hexagonal Ba-Mg-In compound Ba$_{2}$Mg$_{6}$In$_{3}$ (space group P$\bar{6}$2m) by DFT (r2SCAN) => spectral width of the hyperbolic regime 0.00 eV, avg. Im ε$_{inter}$ for λ from 800 to 2500 nm 34